stannite-type Cu2CoGeS4 was studied in r2SCAN+rVV10 (remark: not the ground state), where its maximum local spin moment equals 2.308 Bohr magnetons.
The (100) surface plane of Cs2IrFCl5 (space group I4mm) (3.6 Å thick) was studied in r²SCAN, where its maximum local spin moment equals 0.547 Bohr magnetons.
Within BEEF-vdW, the (110) surface plane of VRuIrGa (space group F-43m) (4.2 Å thick) (remark: doubtful) is found to have a maximum local spin moment of 0.000 Bohr magnetons.
Ca4Ni4OF23 (space group P1) was studied in PBEsol+U, where its maximum local spin moment equals 0.812 Bohr magnetons.
Within B3PW91, a selenium dopant on a gallium site (Se_Ga) in wolframite-type GaTaO4 (space group P2/c) (sublattice concentration 1/4) (remark: doubtful: differences from other cells or methods may come from unequal k-meshes, smearings or other settings) is found to have a maximum local spin moment of 0.495 Bohr magnetons.
Within r²SCAN, a neutral Cl vacancy in Sb3O4Cl (space group P2/c) (32-atom cell) (remark: doubtful: the result may have an error that comes from the set-up or the analysis) is found to have a maximum local spin moment of 0.046 Bohr magnetons.
An osmium dopant on a ruthenium site (Os_Ru) in PdRuF6 (space group R-3) (sublattice concentration 1/4) was studied in HSE, where its maximum local spin moment equals 1.774 Bohr magnetons.
Within HISS, the (11-20) surface plane of Eu2PI (space group R-3m) (4.3 Å thick) is found to have a maximum local spin moment of 6.920 Bohr magnetons.
Within mBEEF, Ca3CoMnO6 (space group R-3c) is found to have a maximum local spin moment of 2.701 Bohr magnetons.
Within r2SCAN+rVV10, Bi2FeAlO6 (space group R-3) (remark: not the ground state) is found to have a maximum local spin moment of 4.060 Bohr magnetons.
Within r2SCANh, Rb2MgCrH6 (space group P-3m1) is found to have a maximum local spin moment of 2.018 Bohr magnetons.
Within AM05, a neutral aluminum vacancy (V_Al) (next to 3 As and 1 P) in In2Al3PAs4 (space group R3m) (cell size N_atoms = 40) is found to have a maximum local spin moment of 0.432 Bohr magnetons.
The (100) surface plane of anti-ThCr2Si2-type Gd2BiO2 (7.7 Å thick) was studied in r²SCAN, where its maximum local spin moment equals 6.916 Bohr magnetons.
Co substituting for Cu in La5CuBi3 (space group P63/mcm) (1 in 4) was studied in r2SCAN+rVV10, where its maximum local spin moment equals 0.611 Bohr magnetons.
The (11-20) surface of ScVO3 (space group R-3) (10.3 Å film) was studied in HSE, where its maximum local spin moment equals 1.951 Bohr magnetons.
PrTlMo2O8 (space group P4/nnc) was studied in TASK, where its maximum local spin moment equals 1.816 Bohr magnetons.